{"compound": "aqueous-phase reaction of Si(OH)3-OH with H3PO4 and H3O⁺ that breaks the Si–O bond", "system": "associative route in 1 M pre-associated etchant with 3 extra explicit solvent waters", "method": "r2SCAN-D4/SMD//B3LYP-D4", "remark": "this method missed its lab check; in ωB97M-V/SMD it lies below a neighboring minimum, so is no barrier from that side", "activation free energy from the separated reactants to the first transition state (Si–O bond formation) at 25 °C [kJ mol⁻¹]": 40.8}
{"compound": "reaction of TaCl5 with N2H4 to form Ta(NH2NH)Cl4 and HCl in the gas phase", "method": "CCSD(T)//ωB97X-D3(BJ)", "remark": "the same calculation in ωB97M-V missed its lab check on transition metals' reaction enthalpies", "298 K reaction enthalpy [kJ mol⁻¹]": -31.4}
{"compound": "an isolated pair of neutral Cr and Bi atoms", "system": "lowest electronic state found, relative to the separate atoms", "method": "scalar-relativistic ωB97M-V", "remark": "not checked against measurements", "E_int at R = 0.3 Å [eV]": 10992.6, "E_int at R = 0.35 Å [eV]": 7288.5, "E_int at R = 0.4 Å [eV]": 4982.9, "E_int at R = 0.45 Å [eV]": 3531.8, "E_int at R = 0.5 Å [eV]": 2571.4, "E_int at R = 0.6 Å [eV]": 1409.0}
{"compound": "intermediate in the aqueous cleavage of the Si-Sb bond of SiH2(OH)-SbH2 (a cluster model of antimony-doped silicon) by water", "system": "3 further explicit waters, in pure water, direct path with no adduct; at this point: with the bond broken and a new group on the center", "method": "ωB97M-V/SMD//B3LYP-D4", "IAO charge on the central Si atom [e]": 1.38, "IAO charge on the leaving Sb [e]": -0.46}
{"compound": "Cu native-oxide surrogate, Cu2O(100) with 5.6 bridging OH per square nanometer", "system": "reaction C2H5O* + H2 → EtOH + H* at a full inhibitor layer of ethanol (bound by EtOH + OH* → C2H5O* + H2O; 5.6 per nm²), 1.43 nm² supercell, gas pressure 10 Pa", "method": "transition-state theory on r2SCAN+rVV10", "remark": "this method missed its lab check on layers' densities and losses", "activation energy of the reaction from the adsorbed state, from the local Arrhenius slope at 250 °C [eV]": 1.09, "log10(ν / s⁻¹) of the reaction out of the adsorbed state at 250 °C": 9.4, "log10 of the first-order rate constant for reaction of the adsorbed species, in s⁻¹, at 250 °C": -1.1, "lg(k_rev/s⁻¹), T = 250 °C": 9.9, "log10 of the reactive uptake coefficient at 250 °C": -13.2}
{"compound": "4H-SiC", "system": "nearest-neighbor O_C–H_i pair, 4H polytype, charge -1, C1 symmetry, atom: the defect's H, with 2 Si as neighbours", "method": "r2SCAN", "largest principal self-force constant with all other atoms frozen [eV/Å²]": 13.0, "second-largest eigenvalue of the single-atom Hessian (all other atoms frozen) [eV/Å²]": 6.59, "on-site force constant along the softest direction (all other atoms fixed) [eV/Å²]": 5.15, "harmonic zero-point energy difference (H minus D) [meV]": 79}
{"compound": "alpha-Al2O3", "space_group": "R-3c, rhombohedral", "system": "Ru_i, total magnetic moment 1 μB for q = +1 and 2 μB for q = 0", "method": "DD-r2SCAN", "remark": "the spin is unsure; such barriers missed their lab check, and real ones can be far lower", "classical electron capture barrier at charge +1 from the configuration coordinate diagram [eV]": 0.20, "Marcus barrier for electron capture in charge state +1 [eV]": 0.22}
{"compound": "Ru(0001), with a full layer of H in fcc hollows", "system": "reaction MoO2Cl2 → MoOCl2* + O*, 1.01 nm² cell", "method": "r2SCAN+rVV10", "dTS(Mo–O) of the bond cleaved in the reaction [angstrom]": 2.99, "lower bound for the imaginary normal-mode frequency of the first-order saddle point [cm^-1]": 37}